crystal & symmetry & functional & remark & result \\
\hline
MnNiF8(100) surface & Imm2 & HSE06, as a correction to r²SCAN+rVV10 & a learned potential puts a cut that couldn't be used 0.11 J/m² lower & IP_HSE06 11.41 eV; HSE06 electron affinity of the most stable surface 8.68 eV \\
Sn23Sr7Sb2O32 & P1 & DFT (r2SCAN) & - & mean atomic volume 18.8 Å3/atom \\
WBe2O4N3F2 & Cmc21 & r²SCAN+rVV10 & - & total magnetic moment per atom 0.00 μB per atom \\
ScHf11N16 & P2 & r²SCANh & - & calculated band gap 2.12 eV \\
InHg5Sr2 & Pmmn & DFT (r2SCAN) & - & total magnetic moment per atom 0.00 μB per atom \\
Zn8Cd7GdAsTe7Se8 & R3m & r²SCANh & - & calculated density 5.54 g/cc; energy above the convex hull of competing phases 68 meV/atom \\
InS & Cm & r²SCAN+rVV10 & - & total magnetic moment per atom 0.00 μB per atom \\
AgMgEr(21-31) surface & P-62m & DFT (r2SCAN) & - & γ_surf 1.14 J/m^2 \\
ReBi3Ba4O12 & R3c & DFT (r2SCAN) & - & total magnetic moment per atom 0.00 μB per atom \\
BiLaOS2 & P21/m & the study of doping limits (r²SCAN+rVV10, against HSE06's band edges) & - & VBM-referenced Fermi energy at the hole-doping limit 0.64 eV; n-type doping limit below the CBM -0.50 eV \\
Ba3O6S & Cmc21 & DFT (r2SCAN) & - & shear modulus 14 GPa; elastic modulus (E) 37 GPa \\
SrLa2BeN3 & P4/mmm & DFT-PBEsol & - & mean atomic volume 16.8 Å3/atom \\
Hf3Sc2S9 & P-3m1 & r²SCAN+rVV10 & - & calculated density 4.81 g/cc; energy above the convex hull of competing phases 42 meV/atom; cohesive energy 5.93 eV atom⁻¹ \\
HfMgSe3(0001) surface & R-3 & r²SCAN+rVV10 & - & ionization energy 6.43 eV \\
Zn5Ni24RuO30 & C2/m & r²SCAN+U & - & formation energy -1.25 eV atom⁻¹ \\
Al9Co2La & P6/mmm & DFT-PBEsol & - & total magnetic moment per atom 0.00 μB per atom \\